Simulation summary

Task: estimate the PBEsol on HSE06 geometries result for an interstitial molybdenum atom (Mo$_{\mathrm{i}}$) in 4H-silicon carbide (4H polytype, charge +3, spin 3/2, about C3v symmetry, nucleus: Si with 4 C at 1.87 to 1.88 Å, 3.97 Å from the atom with the most spin, mean of 3 alike) (remark: the ground state is unsure; the isotropic part lacks core polarization).
Answer: isotropic ²⁹Si hyperfine parameter A$_{iso}$ 3.21 MHz and ²⁹Si anisotropic HFCC A$_{aniso}$ (A∥ = A$_{iso}$ + 2A_aniso) 0.07 MHz

Task: estimate the DD-PBE0 on HSE06 geometries result for a magnesium dopant on a silicon site complexed with a magnesium dopant on a silicon site (Mg$_{\mathrm{Si}}$–Mg$_{\mathrm{Si}}$) in alpha-quartz silica (charge -1, spin 1/2, about C1 symmetry, nucleus: Si with 4 O at 1.60 to 1.61 Å, 6.6 Å from the atom with the most spin) (remark: the isotropic part lacks core polarization).
Answer: isotropic ²⁹Si hyperfine parameter A$_{iso}$ -0.28 MHz and ²⁹Si anisotropic HFCC A$_{aniso}$ (A∥ = A$_{iso}$ + 2A_aniso) -0.07 MHz

Task: estimate the HSE06 result for Zn on Si's site next to interstitial Ni in diamond cubic Si [Fd-3m] (charge -1, spin 1/2, about Cs symmetry, nucleus: Si with 4 Si at 2.33 to 2.45 Å and 1 Ni at 2.34 Å, 2.34 Å from the atom with the most spin, mean of 2 alike) (remark: the isotropic part lacks core polarization).
Answer: isotropic ²⁹Si hyperfine parameter A$_{iso}$ 23.2 MHz and ²⁹Si anisotropic HFCC A$_{aniso}$ (A∥ = A$_{iso}$ + 2A_aniso) 0.87 MHz

Q: What does DD-PBE0 on HSE06 geometries give for a magnesium dopant on a silicon site complexed with silicon on the nitrogen site (Mg$_{\mathrm{Si}}$–Si$_{\mathrm{N}}$) in beta-silicon nitride (charge 0, spin 1/2, on the N site with 3 Si at a mean 1.73 Å, about Cs symmetry, nucleus: Si with 3 N at 1.75 to 1.76 Å, with the most spin) (remark: the isotropic part lacks core polarization)?
A: The isotropic ²⁹Si hyperfine parameter A$_{iso}$ is -636 MHz and the ²⁹Si anisotropic HFCC A$_{aniso}$ (A∥ = A$_{iso}$ + 2A_aniso) is -33.7 MHz.

Q: What does DD-PBE0 on HSE06 geometries give for a gold dopant on a silicon site (Au$_{\mathrm{Si}}$) in zinc-blende SiGe (an ordered alloy, charge 0, spin 1/2, about Cs symmetry, nucleus: Si with 4 Ge at 2.35 to 2.40 Å, 4.78 Å from the atom with the most spin) (remark: not the lowest state that a search found; the ground state is unsure; sensitive to the k-mesh; rough, as it's sensitive to the k-mesh; the isotropic part lacks core polarization)?
A: The isotropic ²⁹Si hyperfine parameter A$_{iso}$ is 4.17 MHz and the ²⁹Si anisotropic HFCC A$_{aniso}$ (A∥ = A$_{iso}$ + 2A_aniso) is 0.91 MHz.